First-principles data

According to r2SCAN-L, N (P-1) (remark: doubtful) has a hole effective mass (harmonic mean over directions) of 5.682 m_e.

At the rVV10 level, TaI<sub>3</sub>Br (C2/m) (remark: doubtful) shows a hole effective mass (harmonic mean over directions) of 0.718 m_e.

According to PBEsol+U, BaSrZrTiO<sub>6</sub> (F-43m) (ε_[001] = +4.5%, uniaxial) (remark: doubtful) has a hole effective mass (harmonic mean over directions) of 1.254 m_e.

According to GLLB-SC, CTe<sub>2</sub> (P4<sub>2</sub>/mnm) (remark: doubtful) has a hole effective mass (harmonic mean over directions) of 0.788 m_e.

According to DFT (PBEsol), an isolated sheet of Ga₄TeSeS₂ (ε = +1.5% along the shortest lattice translation, zero transverse strain) has a hole effective mass (harmonic mean over directions) of 0.229 m_e, an E(ε) − E(0) of 1.401 meV per atom and a uniaxial stress (tension positive) of 1.099 N/m.

According to DFT (r2SCAN), Ag<sub>2</sub>CaI<sub>4</sub> (C2/m) (remark: doubtful) has a hole effective mass (harmonic mean over directions) of 0.612 m_e.

According to DFT (PBEsol), Al<sub>2</sub>TiO<sub>5</sub> (Pnnm) (under an applied pressure of 20 GPa) (remark: doubtful) has a hole effective mass (harmonic mean over directions) of 2.725 m_e.

At the DFT (PBEsol) level, Ca<sub>2</sub>MgSe<sub>3</sub> (Immm) shows a hole effective mass (harmonic mean over directions) of 0.375 m_e.

According to DFT (PBEsol), BiO<sub>2</sub> (C2/c) (+2% (001) biaxial strain) has a hole effective mass (harmonic mean over directions) of 1.766 m_e, an E(ε) − E(0) of 5.144 meV per atom and a mean in-plane stress σ<sub>∥</sub> (positive = tensile) of 3.054 GPa.

At the DFT (r2SCAN) level, RbAgC2 (P42/mmc) (remark: doubtful) shows a hole effective mass (harmonic mean over directions) of 2.519 m_e.

At the DFT (PBEsol) level, GaAl<sub>4</sub>P<sub>4</sub>As (R3m) (shear strain of +2.4% between the [0001] and [11-20] directions) shows a hole effective mass (harmonic mean over directions) of 0.326 m_e, a median photon energy of the optical transitions of 4.489 eV, an E(ε) − E(0) of 1.496 meV per atom and a stress in shear of 0.958 GPa.

At the DFT (r2SCAN) level, orthorhombic inverse perovskite Sr<sub>3</sub>SiO (shear strain of +6.75% between the [010] and [001] directions) shows a hole effective mass (harmonic mean over directions) of 0.230 m_e, an E(ε) − E(0) of 13.07 meV per atom and a stress in shear of 2.376 GPa.

At the rVV10 level, CS2 (P42/mnm) (remark: doubtful) shows a hole effective mass (harmonic mean over directions) of 1.055 m_e.

According to PBEsol+D3, K2NiF4-type Ca2GeO4 (I4/mmm) (+0.75% biaxial strain in the (100) plane) has a hole effective mass (harmonic mean over directions) of 1.245 m_e.

At the HLE16 level, Ca2Al2Se5 (P-3m1) shows a hole effective mass (harmonic mean over directions) of 0.865 m_e.

According to r2SCAN+D3(BJ)-ATM, C<sub>5</sub>H<sub>4</sub>N<sub>2</sub>O<sub>3</sub>Se<sub>2</sub> (P-1) (at the lattice parameters of C<sub>5</sub>H<sub>4</sub>N<sub>2</sub>O<sub>3</sub>S<sub>2</sub>) has a hole effective mass (harmonic mean over directions) of 2.068 m_e.

At the DFT (r2SCAN) level, Pb<sub>3</sub>Sn<sub>2</sub>S<sub>3</sub>Te<sub>2</sub> (R3m) (remark: doubtful) shows a hole effective mass (harmonic mean over directions) of 0.091 m_e.

At the LDA (VWN) level, SrPb<sub>2</sub>Se<sub>3</sub> (Immm) (remark: doubtful) shows a hole effective mass (harmonic mean over directions) of 0.247 m_e.

At the r2SCAN+D3(BJ) level, skippenite (Bi<sub>2</sub>Se<sub>2</sub>Te) (R-3m) (ε_[0001] = +2.4%, uniaxial) (remark: doubtful: two programs disagree under rev-vdW-DF2) shows a hole effective mass (harmonic mean over directions) of 0.451 m_e.

According to DFT (PBEsol), AlGaSrSe₄ (No. 125) has a hole effective mass (harmonic mean over directions) of 0.686 m_e.

At the BLYP level, LaKSeTe (R3m) shows a hole effective mass (harmonic mean over directions) of 0.660 m_e, an isotropic shear modulus μ (Hill approximation) of 15.09 GPa, a Young's modulus E in the Hill approximation of 37.63 GPa, an elastic stiffness c11 of 52.19 GPa and an elastic stiffness c12 of 15.42 GPa.

According to DFT (PBEsol), Ba2LaSbO6 (Fm-3m) (remark: doubtful) has a hole effective mass (harmonic mean over directions) of 1.651 m_e.

At the mBJ level, 8H-SiC (-2.4% (11-20) biaxial strain) shows a hole effective mass (harmonic mean over directions) of 0.592 m_e. As measured, unstrained SiC (phase not stated) has a hole mass of 1 m_e (mean value).

At the EV93 level, rhombohedral In<sub>2</sub>O<sub>3</sub> (ε_[1-100] = -4.5%, uniaxial) (remark: doubtful) shows a hole effective mass (harmonic mean over directions) of 1.449 m_e.